gas-phase reaction S(OtBu)2 → S(OtBu) + OtBu / ωB97M(2)//PBE0-D3(BJ) (remark: not checked against measurements) / bond dissociation enthalpy at 298 K: 275.4 kJ/mol
gas-phase reaction Ga(NMe2)(OH)2 → Ga(OH)2 + NMe2 / ωB97M(2)//PBE0-D3(BJ) (remark: not checked against measurements) / bond dissociation enthalpy at 298 K: 310.8 kJ/mol
the gas-phase reaction W(nPr)F5 → WF5 + nPr / CCSD(T)//PBE0-D3(BJ) / bond dissociation enthalpy at 298 K: 196.8 kJ/mol
gas-phase reaction BBr2 → BBr + Br / r2SCAN-D4//PBE0-D3(BJ) (remark: not checked against measurements) / bond dissociation enthalpy at 298 K: 311.9 kJ/mol
the gas-phase reaction CrI → Cr + I / CCSD(T)//PBE0-D3(BJ) / bond dissociation enthalpy at 298 K: 259.0 kJ/mol
gas-phase reaction SnCl2(NH3) → SnCl2 + NH3 / ωB97M(2)//PBE0-D3(BJ) (remark: not checked against measurements) / bond dissociation enthalpy at 298 K: 88.4 kJ/mol
gas-phase reaction SbCl2(NCO) → SbCl2 + NCO / ωB97M-V//PBE0-D3(BJ) (remark: not checked against measurements) / bond dissociation enthalpy at 298 K: 322.0 kJ/mol / Gibbs energy of reaction at 298 K and 1 bar: 275 kJ/mol / Gibbs energy of reaction at 500 K and 1 bar: 241 kJ/mol / Gibbs energy of reaction at 700 K and 1 bar: 208 kJ/mol
gas-phase reaction ReF3 → ReF2 + F / CCSD(T)//PBE0-D3(BJ) / bond dissociation enthalpy at 298 K: 425.3 kJ/mol
gas-phase reaction WCl2(NH2)4 → WCl(NH2)4 + Cl / ωB97M(2)//PBE0-D3(BJ) / bond dissociation enthalpy at 298 K: 245.1 kJ/mol
gas-phase reaction AuMe(C2Me2) → AuMe + butyne, C2Me2: 2-butyne, butyne: 2-butyne / ωB97M-V//PBE0-D3(BJ) (remark: this method missed its lab check) / bond dissociation enthalpy at 298 K: 118.2 kJ/mol / Gibbs energy of reaction at 298 K and 1 bar: 78 kJ/mol / Gibbs energy of reaction at 500 K and 1 bar: 50 kJ/mol / Gibbs energy of reaction at 700 K and 1 bar: 23 kJ/mol
gas-phase reaction SiMe3(NEtMe) → SiMe3 + NEtMe / ωB97M-V//PBE0-D3(BJ) (remark: not checked against measurements) / bond dissociation enthalpy at 298 K: 400.8 kJ/mol / Gibbs energy of reaction at 298 K and 1 bar: 344 kJ/mol / Gibbs energy of reaction at 500 K and 1 bar: 305 kJ/mol / Gibbs energy of reaction at 700 K and 1 bar: 267 kJ/mol
the gas-phase reaction TaF5(OMe2) → TaF5 + Me2O / ωB97M-V//PBE0-D3(BJ) (remark: not checked against measurements) / bond dissociation enthalpy at 298 K: 109.1 kJ/mol / Gibbs energy of reaction at 298 K and 1 bar: 64 kJ/mol / Gibbs energy of reaction at 500 K and 1 bar: 33 kJ/mol / Gibbs energy of reaction at 700 K and 1 bar: 2 kJ/mol